Computed values

cubic wolfram (W) (space group Im3̄m), isolated [100] wire in vacuum, 1.27 nm in diameter,, temperature 300 K, axial current flow, 25 atoms in the 1D unit cell; RPBE on rescaled r2SCAN geometries (remark: not checked against measurements); ballistic conductance (Fermi level shifted by -0.2 eV) 19.1 G₀; ballistic conductance (Fermi level shifted by -0.1 eV) 21.2 G₀; ballistic conductance (Fermi level shifted by +0.1 eV) 15.0 G₀; ballistic conductance (Fermi level shifted by +0.2 eV) 16.9 G₀
cubic nickel monoaluminide (NiAl) (space group Pm3̄m), isolated [111] wire in vacuum, 1.07 nm in diameter,, 38 atoms per unit cell, composition Al₁₉Ni₁₉, T = 300 K, transport along the wire axis; PBEsol on rescaled r2SCAN geometries (remark: not checked against measurements); ballistic conductance 10.3 G₀; ballistic conductance per cross-sectional area 0.889 ×10¹⁵ S/m²; ratio to the bulk's ballistic conductance per area 0.821; ratio to the bulk's conductivity (at the same constant relaxation time) 0.657
NiSi2 (space group Fm-3m), free-standing 0.47 nm diameter [110] nanowire, 5 atoms per repeat, as Ni2Si3, 300 K, current along the wire; PBEsol on rescaled r2SCAN geometries (remark: not checked against measurements; its moments gain little, and may vanish with more k-points); ballistic conductance 3.00 G₀; ballistic conductance per cross-sectional area 1.36 ×10¹⁵ S/m²; ratio to the bulk's ballistic conductance per area 2.32; ratio to the bulk's conductivity (at the same constant relaxation time) 1.63; share of the ballistic conductance in the majority spin channel 36 %
cubic scandium trialuminide (Al₃Sc) (space group Pm3̄m), isolated [110] wire in vacuum, 1.55 nm in diameter,, 64 atoms per unit cell, composition Al₄₈Sc₁₆, T = 300 K, transport along the wire axis; PBEsol on rescaled r2SCAN geometries (remark: not checked against measurements); ballistic conductance (Fermi level shifted by -0.2 eV) 9.79 G₀; ballistic conductance (Fermi level shifted by -0.1 eV) 6.90 G₀; ballistic conductance (Fermi level shifted by +0.1 eV) 8.18 G₀; ballistic conductance (Fermi level shifted by +0.2 eV) 6.99 G₀
orthorhombic nickel monosilicide (NiSi) (space group Pnma), isolated [001] wire in vacuum, 1.26 nm in diameter,, 58 atoms per unit cell, composition Ni₂₉Si₂₉, T = 300 K, transport along the wire axis; RPBE on rescaled r2SCAN geometries (remark: not checked against measurements; partly reconstructed from the ideal cut); ballistic conductance (Fermi level shifted by -0.2 eV) 3.61 G₀; ballistic conductance (Fermi level shifted by -0.1 eV) 4.28 G₀; ballistic conductance (Fermi level shifted by +0.1 eV) 5.62 G₀; ballistic conductance (Fermi level shifted by +0.2 eV) 5.31 G₀
cubic rhodium aluminide (RhAl) (space group Pm3̄m), isolated [100] wire in vacuum, 0.82 nm in diameter,, 12 atoms per unit cell, composition Al₆Rh₆, T = 300 K, transport along the wire axis; RPBE on rescaled r2SCAN geometries (remark: not checked against measurements); ballistic conductance 5.71 G₀; ballistic conductance per cross-sectional area 0.810 ×10¹⁵ S/m²; ratio to the bulk's ballistic conductance per area 1.69; ratio to the bulk's conductivity (at the same constant relaxation time) 1.34
Mo (space group Im-3m), free-standing 0.75 nm diameter [100] nanowire, 9 atoms per repeat, 300 K, current along the wire; r2SCAN (remark: not checked against measurements; magnetic here, unlike the bulk, perhaps spuriously; functionals differ widely on its moments; another spin state competes); ballistic conductance (Fermi level shifted by -0.2 eV) 11.3 G₀; ballistic conductance (Fermi level shifted by -0.1 eV) 11.4 G₀; ballistic conductance (Fermi level shifted by +0.1 eV) 10.2 G₀; ballistic conductance (Fermi level shifted by +0.2 eV) 7.78 G₀
tetragonal tantalum monophosphide (TaP) (space group I4₁md), isolated [110] wire in vacuum, 0.92 nm in diameter,, 20 atoms per unit cell, composition Ta₁₀P₁₀, T = 300 K, transport along the wire axis; r2SCAN (remark: not checked against measurements); ballistic conductance 3.18 G₀; ballistic conductance per cross-sectional area 0.368 ×10¹⁵ S/m²; ratio to the bulk's ballistic conductance per area 6.82; ratio to the bulk's conductivity (at the same constant relaxation time) 5.60
tetragonal tungsten silicide (WSi₂) (space group I4/mmm), isolated [001] wire in vacuum, 1.28 nm in diameter,, 75 atoms per unit cell, composition W₂₅Si₅₀, T = 300 K, transport along the wire axis; RPBE on rescaled r2SCAN geometries (remark: not checked against measurements); ballistic conductance (Fermi level shifted by -0.2 eV) 10.9 G₀; ballistic conductance (Fermi level shifted by -0.1 eV) 11.8 G₀; ballistic conductance (Fermi level shifted by +0.1 eV) 8.50 G₀; ballistic conductance (Fermi level shifted by +0.2 eV) 7.20 G₀
TiSi2 (space group Fddd), free-standing 0.56 nm diameter [001] nanowire, with a the shortest axis and c the longest, 15 atoms per repeat, as Ti5Si10, 300 K, current along the wire; RPBE on rescaled r2SCAN geometries (remark: not checked against measurements; partly reconstructed from the ideal cut); ballistic conductance (Fermi level shifted by -0.2 eV) 0.708 G₀; ballistic conductance (Fermi level shifted by -0.1 eV) 0.497 G₀; ballistic conductance (Fermi level shifted by +0.1 eV) 0.444 G₀; ballistic conductance (Fermi level shifted by +0.2 eV) 0.606 G₀
cubic ruthenium monoaluminide (RuAl) (space group Pm3̄m), isolated [110] wire in vacuum, 1.52 nm in diameter,, 58 atoms per unit cell, composition Al₂₉Ru₂₉, T = 300 K, transport along the wire axis; r2SCAN (remark: not checked against measurements; magnetic here, unlike the bulk, perhaps spuriously; functionals differ widely on its moments; the k-mesh may miscount a channel); ballistic conductance (Fermi level shifted by -0.2 eV) 12.6 G₀; ballistic conductance (Fermi level shifted by -0.1 eV) 13.9 G₀; ballistic conductance (Fermi level shifted by +0.1 eV) 12.4 G₀; ballistic conductance (Fermi level shifted by +0.2 eV) 11.2 G₀
cubic elemental tantalum (Ta) (space group Im3̄m), isolated [100] wire in vacuum, 1.06 nm in diameter,, temperature 300 K, axial current flow, 16 atoms in the 1D unit cell; RPBE on rescaled r2SCAN geometries (remark: not checked against measurements; run without spin, though it may be magnetic); ballistic conductance 13.5 G₀; ballistic conductance per cross-sectional area 1.17 ×10¹⁵ S/m²; ratio to the bulk's ballistic conductance per area 0.674; ratio to the bulk's conductivity (at the same constant relaxation time) 0.497
tetragonal titanium monoaluminide (TiAl) (space group P4/mmm), isolated [001] wire in vacuum, 0.63 nm in diameter,, indices of the four-atom cell, 8 atoms per repeat, as Al4Ti4, 300 K, current along the wire; r2SCAN (remark: not checked against measurements; magnetic here, unlike the bulk, perhaps spuriously); ballistic conductance (Fermi level shifted by -0.2 eV) 2.70 G₀; ballistic conductance (Fermi level shifted by -0.1 eV) 2.05 G₀; ballistic conductance (Fermi level shifted by +0.1 eV) 2.97 G₀; ballistic conductance (Fermi level shifted by +0.2 eV) 2.82 G₀
cubic rhodium monosilicide (RhSi) (space group P2₁3), isolated [111] wire in vacuum, 0.64 nm in diameter,, 20 atoms per unit cell, composition Rh₁₀Si₁₀, T = 300 K, transport along the wire axis; PBEsol on rescaled r2SCAN geometries (remark: not checked against measurements; gapped, so only thermal carriers conduct and the value is very unsure); ballistic conductance 0.348 G₀; ballistic conductance per cross-sectional area 0.0854 ×10¹⁵ S/m²; ratio to the bulk's ballistic conductance per area 0.833; ratio to the bulk's conductivity (at the same constant relaxation time) 0.423
tetragonal moly disilicide (MoSi₂) (space group I4/mmm), isolated [110] wire in vacuum, 1.65 nm in diameter,, 72 atoms per unit cell, composition Mo₂₄Si₄₈, T = 300 K, transport along the wire axis; RPBE on rescaled r2SCAN geometries (remark: not checked against measurements; the k-mesh may miscount a channel); ballistic conductance 4.38 G₀; ballistic conductance per cross-sectional area 0.157 ×10¹⁵ S/m²; ratio to the bulk's ballistic conductance per area 1.36; ratio to the bulk's conductivity (at the same constant relaxation time) 0.371
cubic iridium (Ir) (space group Fm3̄m), isolated [111] wire in vacuum, 0.44 nm in diameter,, temperature 300 K, axial current flow, 7 atoms in the 1D unit cell; RPBE on rescaled r2SCAN geometries (remark: not checked against measurements); ballistic conductance (Fermi level shifted by -0.2 eV) 1.77 G₀; ballistic conductance (Fermi level shifted by -0.1 eV) 0.951 G₀; ballistic conductance (Fermi level shifted by +0.1 eV) 0.835 G₀; ballistic conductance (Fermi level shifted by +0.2 eV) 1.18 G₀
Ni2Si (space group Pnma), free-standing 0.48 nm diameter [001] nanowire, 12 atoms per repeat, as Ni8Si4, 300 K, current along the wire; PBEsol on rescaled r2SCAN geometries (remark: not checked against measurements; functionals differ widely on its moments; its moments gain little, and may vanish with more k-points); ballistic conductance (Fermi level shifted by -0.2 eV) 3.13 G₀; ballistic conductance (Fermi level shifted by -0.1 eV) 3.17 G₀; ballistic conductance (Fermi level shifted by +0.1 eV) 2.08 G₀; ballistic conductance (Fermi level shifted by +0.2 eV) 2.46 G₀
PtAl (space group P213), free-standing 0.42 nm diameter [111] nanowire, 8 atoms per repeat, as Al4Pt4, 300 K, current along the wire; r2SCAN (remark: not checked against measurements; partly reconstructed from the ideal cut); ballistic conductance (Fermi level shifted by -0.2 eV) 0.232 G₀; ballistic conductance (Fermi level shifted by -0.1 eV) 0.0063 G₀; ballistic conductance (Fermi level shifted by +0.1 eV) 0.0013 G₀; ballistic conductance (Fermi level shifted by +0.2 eV) 0.0575 G₀
orthorhombic titanium monosilicide (TiSi) (space group Pnma), isolated [001] wire in vacuum, 0.82 nm in diameter,, 18 atoms per unit cell, composition Ti₉Si₉, T = 300 K, transport along the wire axis; RPBE on rescaled r2SCAN geometries (remark: not checked against measurements; very sensitive to the Fermi level); ballistic conductance 1.79 G₀; ballistic conductance per cross-sectional area 0.255 ×10¹⁵ S/m²; ratio to the bulk's ballistic conductance per area 1.09; ratio to the bulk's conductivity (at the same constant relaxation time) 0.611; share of the ballistic conductance in the majority spin channel 39 %
NbP (space group I41md), free-standing 0.61 nm diameter [100] nanowire, 6 atoms per repeat, as Nb3P3, 300 K, current along the wire; RPBE on rescaled r2SCAN geometries (remark: not checked against measurements); ballistic conductance 4.98 G₀; ballistic conductance per cross-sectional area 1.32 ×10¹⁵ S/m²; ratio to the bulk's ballistic conductance per area 21.4; ratio to the bulk's conductivity (at the same constant relaxation time) 24.5
Ag (space group Fm-3m), free-standing 0.98 nm diameter [111] nanowire, 31 atoms per repeat, 300 K, current along the wire; PBEsol on rescaled r2SCAN geometries (remark: not checked against measurements); ballistic conductance (Fermi level shifted by -0.2 eV) 3.51 G₀; ballistic conductance (Fermi level shifted by -0.1 eV) 6.01 G₀; ballistic conductance (Fermi level shifted by +0.1 eV) 5.05 G₀; ballistic conductance (Fermi level shifted by +0.2 eV) 5.65 G₀
cubic gold (Au) (space group Fm3̄m), isolated [110] wire in vacuum, 1.52 nm in diameter,, temperature 300 K, axial current flow, 30 atoms in the 1D unit cell; PBEsol + non-self-consistent spin-orbit coupling on rescaled r2SCAN geometries (remark: not checked against measurements); ballistic conductance (Fermi level shifted by -0.2 eV) 21.8 G₀; ballistic conductance (Fermi level shifted by -0.1 eV) 21.3 G₀; ballistic conductance (Fermi level shifted by +0.1 eV) 20.7 G₀; ballistic conductance (Fermi level shifted by +0.2 eV) 20.2 G₀
cubic ruthenium monosilicide (RuSi) (space group Pm3̄m), isolated [100] wire in vacuum, 0.81 nm in diameter,, 12 atoms per unit cell, composition Ru₆Si₆, T = 300 K, transport along the wire axis; r2SCAN (remark: not checked against measurements; magnetic here, unlike the bulk, perhaps spuriously; functionals differ widely on its moments; its moments gain little, and may vanish with more k-points); ballistic conductance (Fermi level shifted by -0.2 eV) 5.81 G₀; ballistic conductance (Fermi level shifted by -0.1 eV) 6.34 G₀; ballistic conductance (Fermi level shifted by +0.1 eV) 5.53 G₀; ballistic conductance (Fermi level shifted by +0.2 eV) 5.12 G₀
hexagonal elemental ruthenium (Ru) (space group P6₃/mmc), isolated [21̄1̄0] wire in vacuum, 0.94 nm in diameter,, temperature 300 K, axial current flow, 14 atoms in the 1D unit cell; RPBE on rescaled r2SCAN geometries (remark: not checked against measurements; functionals differ widely on its moments; its moments gain little, and may vanish with more k-points); ballistic conductance (Fermi level shifted by -0.2 eV) 14.5 G₀; ballistic conductance (Fermi level shifted by -0.1 eV) 14.4 G₀; ballistic conductance (Fermi level shifted by +0.1 eV) 14.7 G₀; ballistic conductance (Fermi level shifted by +0.2 eV) 14.6 G₀
cubic cobalt monosilicide (CoSi) (space group P2₁3), isolated [111] wire in vacuum, 0.98 nm in diameter,, 54 atoms per unit cell, composition Co₂₇Si₂₇, T = 300 K, transport along the wire axis; RPBE on rescaled r2SCAN geometries (remark: not checked against measurements; partly reconstructed from the ideal cut; the k-mesh may miscount a channel); ballistic conductance (Fermi level shifted by -0.2 eV) 1.52 G₀; ballistic conductance (Fermi level shifted by -0.1 eV) 1.15 G₀; ballistic conductance (Fermi level shifted by +0.1 eV) 1.17 G₀; ballistic conductance (Fermi level shifted by +0.2 eV) 1.76 G₀
tetragonal titanium trialuminide (Al₃Ti) (space group I4/mmm), isolated [110] wire in vacuum, 0.61 nm in diameter,, D022 structure, 10 atoms per repeat, as Al7Ti3, 300 K, current along the wire; r2SCAN (remark: not checked against measurements; magnetic here, unlike the bulk, perhaps spuriously; very sensitive to the Fermi level); ballistic conductance (Fermi level shifted by -0.2 eV) 2.58 G₀; ballistic conductance (Fermi level shifted by -0.1 eV) 2.39 G₀; ballistic conductance (Fermi level shifted by +0.1 eV) 1.04 G₀; ballistic conductance (Fermi level shifted by +0.2 eV) 1.58 G₀
orthorhombic platinum monosilicide (PtSi) (space group Pnma), isolated [010] wire in vacuum, 1.03 nm in diameter,, 20 atoms per unit cell, composition Pt₁₀Si₁₀, T = 300 K, transport along the wire axis; PBEsol + non-self-consistent spin-orbit coupling on rescaled r2SCAN geometries (remark: not checked against measurements); ballistic conductance 4.91 G₀; ballistic conductance per cross-sectional area 0.459 ×10¹⁵ S/m²; ratio to the bulk's ballistic conductance per area 1.13; ratio to the bulk's conductivity (at the same constant relaxation time) 0.698
cubic cobalt monoaluminide (CoAl) (space group Pm3̄m), isolated [110] wire in vacuum, 1.31 nm in diameter,, 48 atoms per unit cell, composition Al₂₄Co₂₄, T = 300 K, transport along the wire axis; r2SCAN on rescaled PBEsol geometries (remark: not checked against measurements; the k-mesh may miscount a channel); ballistic conductance 7.84 G₀; ballistic conductance per cross-sectional area 0.450 ×10¹⁵ S/m²; ratio to the bulk's ballistic conductance per area 1.19; ratio to the bulk's conductivity (at the same constant relaxation time) 0.957; share of the ballistic conductance in the majority spin channel 43 %
hexagonal niobium disilicide (NbSi₂) (space group P6₂22), isolated [0001] wire in vacuum, 0.65 nm in diameter,, 15 atoms per unit cell, composition Nb₅Si₁₀, T = 300 K, transport along the wire axis; r2SCAN (remark: not checked against measurements; partly reconstructed from the ideal cut); ballistic conductance 2.48 G₀; ballistic conductance per cross-sectional area 0.576 ×10¹⁵ S/m²; ratio to the bulk's ballistic conductance per area 1.70; ratio to the bulk's conductivity (at the same constant relaxation time) 1.39
cubic aluminium (Al) (space group Fm3̄m), isolated [100] wire in vacuum, 0.87 nm in diameter,, temperature 300 K, axial current flow, 15 atoms in the 1D unit cell; r2SCAN (remark: not checked against measurements); ballistic conductance (Fermi level shifted by -0.2 eV) 8.79 G₀; ballistic conductance (Fermi level shifted by -0.1 eV) 8.23 G₀; ballistic conductance (Fermi level shifted by +0.1 eV) 7.62 G₀; ballistic conductance (Fermi level shifted by +0.2 eV) 8.08 G₀
cubic columbium (Nb) (space group Im3̄m), isolated [100] wire in vacuum, 0.79 nm in diameter,, temperature 300 K, axial current flow, 9 atoms in the 1D unit cell; r2SCAN (remark: not checked against measurements; magnetic here, unlike the bulk, perhaps spuriously; functionals differ widely on its moments; another spin state competes; the k-mesh may miscount a channel); ballistic conductance 8.23 G₀; ballistic conductance per cross-sectional area 1.29 ×10¹⁵ S/m²; ratio to the bulk's ballistic conductance per area 0.674; ratio to the bulk's conductivity (at the same constant relaxation time) 0.643; share of the ballistic conductance in the majority spin channel 39 %
cubic copper (Cu) (space group Fm3̄m), isolated [111] wire in vacuum, 1.27 nm in diameter,, temperature 300 K, axial current flow, 69 atoms in the 1D unit cell; r2SCAN (remark: not checked against measurements); ballistic conductance 10.7 G₀; ballistic conductance per cross-sectional area 0.649 ×10¹⁵ S/m²; ratio to the bulk's ballistic conductance per area 0.580; ratio to the bulk's conductivity (at the same constant relaxation time) 0.285